We ran ωB97M-V/C-PCM//B3LYP-D4 on the Si–N scission of a water-solvated silicon nitride cluster (Si(NH2)F2-N(SiH3)2) by HF in combination with the H3O⁺ cation (reactants plus 3 explicit H2O, preformed etchant complex conc. 1 M, associative mechanism) (remark: this method missed its lab check) and found that its Gibbs energy ΔG at 25 °C of the third intermediate (an adduct) referenced to infinitely separated reactants is -91.5 kJ mol⁻¹, its free energy of the H-transfer transition state TS4 relative to the isolated reactants at 25 °C is -69.6 kJ mol⁻¹, its Gibbs free energy of the fourth intermediate (adduct) relative to the separated reactants at 25 °C is -78.8 kJ mol⁻¹, its relative Gibbs energy of transition state 5 (Si–N scission, 25 °C, separated reactants = 0) is -41.1 kJ mol⁻¹ and its G(product complex) − G(separated reactants) at 25 °C is -86.8 kJ mol⁻¹.
We ran ωB97M-V/C-PCM//B3LYP-D4 on the aqueous cleavage of the Si-O bond of SiF3-OPO(OH)2 (a cluster model of phosphosilicate glass) by HF2⁻ (3 further explicit waters, etchant at 1 mol/L, associative path) (remark: this method missed its lab check) and found that its Gibbs energy ΔG at 25 °C of the third intermediate (an adduct) referenced to infinitely separated reactants is -81.2 kJ mol⁻¹, its free-energy change at 25 °C on going from the separated reactants to the fourth transition state (in which Si–O breaks and H is transferred) is -51.7 kJ mol⁻¹, its Gibbs free energy of the fourth intermediate (adduct) relative to the separated reactants at 25 °C is -75.7 kJ mol⁻¹, its Gibbs energy of the fifth transition state relative to the separated reactants (Si-F forms and H transfer, 25 °C) is -46.5 kJ/mol, its relative free energy ΔG of the adduct IM5 at 25 °C (separated reactants taken as zero) is -101.7 kJ mol⁻¹ and its free energy of the sixth transition state (Si-O bond breaking) relative to the isolated reactants at 25 °C is -77.3 kJ mol⁻¹.
When aqueous Si–N cleavage of the Si(NHSiH3)F2-NHSiH3 cluster model of SiN_x with water as the reactant and H3PO4 as the promoter (extra explicit waters: 3, etchant: 1 M, mechanism: associative) is calculated with ωB97M-V/C-PCM//B3LYP-D4 (remark: this method missed its lab check), the Gibbs energy ΔG at 25 °C of the third intermediate (an adduct) referenced to infinitely separated reactants is 19.1 kJ mol⁻¹, the ΔG‡ of TS4 measured from the separated reactants (Si–O bond-forming step, 25 °C) is 40.1 kJ mol⁻¹, the Gibbs free energy of the fourth intermediate (adduct) relative to the separated reactants at 25 °C is -8.3 kJ mol⁻¹, the relative free energy ΔG of the adduct IM5 at 25 °C (separated reactants taken as zero) is -33.0 kJ mol⁻¹, the Gibbs energy of the sixth transition state relative to the separated reactants (Si-O breaks and 3 H transfers, 25 °C) is 41.6 kJ/mol and the Gibbs free energy of intermediate 6 (adduct) relative to the separated reactants at 25 °C is 16.6 kJ mol⁻¹.
When the silicon nitride wet-etch step in which two HF molecules cleave the Si-N bond of the model cluster Si(NH2)3-NHSiH3 in water (reactants plus 3 explicit H2O, preformed etchant complex conc. 1 M, associative mechanism) is calculated with PBE0-D3(BJ)/SMD//B3LYP-D4 (remark: this method missed its lab check), the Gibbs energy ΔG at 25 °C of the third intermediate (an adduct) referenced to infinitely separated reactants is -90.1 kJ mol⁻¹, the Gibbs free energy of the fourth intermediate (adduct) relative to the separated reactants at 25 °C is -55.2 kJ mol⁻¹, the ΔG‡ of TS5 measured from the separated reactants (H-transfer step, 25 °C) is -50.6 kJ mol⁻¹, the relative free energy ΔG of the adduct IM5 at 25 °C (separated reactants taken as zero) is -52.7 kJ mol⁻¹, the free energy of the sixth transition state (Si-N bond breaking) relative to the isolated reactants at 25 °C is -43.9 kJ mol⁻¹ and the G(product complex) − G(separated reactants) at 25 °C is -100.8 kJ mol⁻¹.